Calculated properties

We ran r2SCAN+U fit to orders on Mn9O8Br2 in No. 115 (transition: Curie) and found that its Curie-Weiss temperature from energy mapping is -977 K.
When MnGeO4 in No. 109 (transition: Néel) is calculated with r2SCAN+U+rVV10 fit to orders, the Curie-Weiss temperature from energy mapping is -72 K.
We ran r2SCAN+rVV10 fit to orders on CsFeSnS4 in Cm (transition: Néel) and found that its Curie-Weiss temperature from energy mapping is -1468 K, its magnon bandwidth W from a fit to the energies of magnetic configurations is 122 meV and its magnon velocity from energy mapping is 66.1 km/s.
We ran r2SCAN+U fit to orders on Ni2PtO4 in Cmmm (transition: Néel) and found that its Curie-Weiss temperature from energy mapping is -342 K, its magnon bandwidth W from a fit to the energies of magnetic configurations is 91 meV and its magnon velocity from energy mapping is 32.9 km/s.
When Mo3O3Cl11 in P1 (transition: Curie) is calculated with r2SCAN+U+rVV10 fit to orders, the Curie-Weiss temperature from energy mapping is 0.0 K.
We ran r2SCAN fit to orders on TlCuMn3S4 in No. 67 (transition: Néel) and found that its Curie-Weiss temperature from energy mapping is -2475 K, its magnon bandwidth W from a fit to the energies of magnetic configurations is 160 meV and its magnon velocity from energy mapping is 56.6 km/s.
In the lab, LaFeO3 (Pnma) shows a Curie-Weiss temperature of -2000 K (very approximate, Curie-Weiss law poorly obeyed). When rhombohedral LaFeO3 in R-3c (transition: Néel) is calculated with r2SCAN fit to orders, the Curie-Weiss temperature from energy mapping is -1324 K, the magnon bandwidth W from a fit to the energies of magnetic configurations is 127 meV and the magnon velocity from energy mapping is 44.4 km/s.
When BaMnO2 in P3121 (transition: Néel) is calculated with r2SCAN+U fit to orders, the Curie-Weiss temperature from energy mapping is -384 K, the magnon bandwidth W from a fit to the energies of magnetic configurations is 35 meV and the magnon velocity from energy mapping is 11.6 km/s.
When Na2CoO3 in No. 36 (transition: Néel) is calculated with r2SCAN fit to orders, the Curie-Weiss temperature from energy mapping is -1431 K, the magnon bandwidth W from a fit to the energies of magnetic configurations is 136 meV and the magnon velocity from energy mapping is 51.7 km/s.
We ran r2SCAN+U fit to orders on calcite-type VBO3 in No. 167 (transition: Curie) and found that its Curie-Weiss temperature from energy mapping is 79 K, its magnon bandwidth W from a fit to the energies of magnetic configurations is 43 meV and its spin stiffness D (fit to magnetic orderings) is 43 meV Å².
When Cs2CrF4 in No. 123 (transition: Néel) is calculated with r2SCAN+U fit to orders, the Curie-Weiss temperature from energy mapping is -220 K, the magnon bandwidth W from a fit to the energies of magnetic configurations is 26 meV and the magnon velocity from energy mapping is 15.3 km/s.
We ran r2SCAN+U fit to orders on RbFe2F7 in No. 26 (transition: Néel) and found that its Curie-Weiss temperature from energy mapping is -452 K, its magnon bandwidth W from a fit to the energies of magnetic configurations is 45 meV and its magnon velocity from energy mapping is 16.7 km/s.
Measurements on Fe2O3 (α, R-3c) find a Curie-Weiss temperature of -2940 K (from susceptibility well above the Néel temperature). We ran r2SCAN+U fit to orders on Fe2O3 in No. 12 (transition: Curie) and found that its Curie-Weiss temperature from energy mapping is -1352 K.
We ran r2SCAN+U fit to orders on CoCr3O6 in R-3 (transition: Néel) and found that its Curie-Weiss temperature from energy mapping is -160 K, its magnon bandwidth W from a fit to the energies of magnetic configurations is 55 meV and its magnon velocity from energy mapping is 12.4 km/s.
When MgFeInS4 in Imma (transition: Néel) is calculated with r2SCAN fit to orders, the Curie-Weiss temperature from energy mapping is -559 K.
We ran r2SCAN fit to orders on CoF3 in No. 15 (transition: Néel) and found that its Curie-Weiss temperature from energy mapping is -689 K, its magnon bandwidth W from a fit to the energies of magnetic configurations is 83 meV and its magnon velocity from energy mapping is 26.6 km/s.
We ran r2SCAN fit to orders on SrCaTc2O6 in No. 26 (transition: Néel) and found that its Curie-Weiss temperature from energy mapping is -1319 K, its magnon bandwidth W from a fit to the energies of magnetic configurations is 207 meV and its magnon velocity from energy mapping is 72.2 km/s.
When Ca4MnO5 in R-3m (transition: Néel) is calculated with r2SCAN+U fit to orders, the Curie-Weiss temperature from energy mapping is -170 K, the magnon bandwidth W from a fit to the energies of magnetic configurations is 16 meV and the magnon velocity from energy mapping is 4.9 km/s.
When Fe2GaO4 in No. 74 (transition: Néel) is calculated with r2SCAN+U fit to orders, the Curie-Weiss temperature from energy mapping is 80 K.
We ran r2SCAN+U fit to orders on BaMn3O4 in No. 121 (transition: Curie) and found that its Curie-Weiss temperature from energy mapping is -581 K.
When Fe3VO6 in No. 33 (transition: Curie) is calculated with r2SCAN+U fit to orders, the Curie-Weiss temperature from energy mapping is -1088 K.
When CsVF3 in P63/mmc (transition: Néel) is calculated with r2SCAN+U fit to orders, the Curie-Weiss temperature from energy mapping is -243 K, the magnon bandwidth W from a fit to the energies of magnetic configurations is 37 meV and the magnon velocity from energy mapping is 14.2 km/s.
We ran r2SCAN+U fit to orders on KNiO2 in No. 19 (transition: Néel) and found that its Curie-Weiss temperature from energy mapping is -783 K, its magnon bandwidth W from a fit to the energies of magnetic configurations is 136 meV and its magnon velocity from energy mapping is 39.9 km/s.
We ran r2SCAN+U fit to orders on Ca2MnCl6 in No. 12 (transition: Curie) and found that its Curie-Weiss temperature from energy mapping is 13 K and its magnon bandwidth W from a fit to the energies of magnetic configurations is 2 meV.